Simulation summary

Compound & Symmetry & Case & Functional & Remark & Result \\
\hline
clean monoclinic ZrO$_2$(-111) surface & - & C atom (bonded to 2 H, N and C, and to Zr of the surface) of intact adsorbed Hf(NEtMe)4, at a coverage of 0.75/nm² & PBEsol ΔSCF on r2SCAN+rVV10 geometries & its lab check passed, but had no case like this & E$_B$(C 1s) (adsorbate-free surface E$_{vac}$ = 0, calibrated to one experimental line) 290.68 eV \\
perovskite SrTiO$_3$ with 3 Sr replaced by Ba in a supercell of 4 formula units & - & lowest arrangement found, (001) film clamped to the lattice of SrMoO3, space group Pm, pseudocubic axes a ≤ b & r2SCAN+rVV10 & not checked against measurements; for one orientation of the dopants & a 3.961 Å; cell parameter along the b axis 3.961 Å; c-axis lattice constant 4.001 Å; formula unit volume V$_{fu}$ 62.77 Å³; average inter-octahedral bond angle at the shared anions 173.3 deg; maximum lattice angle deviation from 90° 0.1 deg \\
gas-phase dissociation HfCpH2 → HfH2 + Cp & - & - & r2SCAN-D4//ωB97X-D3(BJ) & not checked against measurements & bond strength (BDE, 0 K) 4.72 eV \\
extra Sn atom in fluorosilicate glass (SiOF) with 7% F & - & total cell charge 0, mean over cells of the lowest-energy site & DFT-r2SCAN & this method missed its lab check; the glass is a bond-switching model & separation of the tin atom from its closest neighbor 2.03 Å \\
Cu2O(100) with 5.6 bridging OH per nm² (a model of copper's native oxide) & - & reaction [C4H12NSi]* + Ru(tmm)(CO)3 → [C4H12NSi]Ru(tmm)(CO)2* + CO (Ru(tmm)(CO)3 = tricarbonyl(trimethylenemethane)ruthenium) at a full inhibitor layer of bis(dimethylamino)dimethylsilane (bound by SiMe2(NMe2)2 + H* → SiC4H12N* + C2H7N; 1.4 per nm²), 1.43 nm² cell, gas at 10 Pa & transition-state theory on rev-vdW-DF2//r2SCAN+rVV10 & not checked against measurements; an unconfirmed saddle; with estimated vibrations & log10[k(250 °C)/s⁻¹] for the adsorbed precursor state reacting -7.3 \\
cubic Al & Fm-3m & decohesion at a (111) layer of selenium atoms substituting for aluminum, 3.63 Se atoms/nm² (1 per 4 primitive surface cells), charge-neutral supercell, cleaved between atomic layers 2.30 Å apart & DFT-r2SCAN & - & unrelaxed separation energy at an opening displacement of 2.2 Å 1.086 J/m2; unrelaxed W$_{sep}$ at large separation 1.237 J/m2 \\
O_i in a-In-Ga-O (In:Ga = 1:5) & - & at a site where it rests at charge 0 as a peroxide ion, with O bonded to Ga at 1.88 Å, Ga at 1.96 Å, and O bonded to Ga at 1.87 Å, Fermi level at the conduction band minimum, against ½O2 & DFT-r2SCAN & a learned potential made the glass; not checked against measurements, and a related check on crystals missed; one site in one model & E^f (q = 0) 1.10 eV; E^f (q = -2) -0.99 eV \\
D024 TiPt$_3$ & - & at the r2SCAN equilibrium geometry & HSE06 + Boltzmann transport with a constant mean free path & the same calculation in r2SCAN missed its lab check & apparent charge-carrier density from the modulus of the mean Hall constant at 295 K 0.301 ×10²² cm⁻³; carrier Hall mobility normalised to a mean free path of 1 nm at 295 K 1.80 cm² V⁻¹ s⁻¹ \\